At the DFT (r2SCAN) level, Cs$_{3}$H$_{8}$Re [No. 121] shows an energy offset between the first and second valence bands of 2.66 eV.